Formula  Symmetry  Functional  Result
Pb2InPO6  Pmm2  HSE06  calculated VBM–CBM gap 2.45 eV
TiMoIr4  F-43m  PBEsol  density 16.40 g/cm3; mean distance to the closest neighbouring atom 2.683 Å; length of lattice vector a 7.177 Å; average of the 6 shortest interatomic distances from the Ir site 2.538 Å